Simulation summary

Crystal	Symmetry	Method	Ratio of bulk to shear moduli (K/G)	Longitudinal sound velocity [km/s]	v$_t$ [km/s]	Average sound velocity [km/s]	Debye temperature θ$_D$ [K]	Minimum lattice thermal conductivity κ$_{min}$ [W/mK]
CuInTeO6	P42nm	r2SCAN	2.20	6.66	3.54	3.96	525	1.5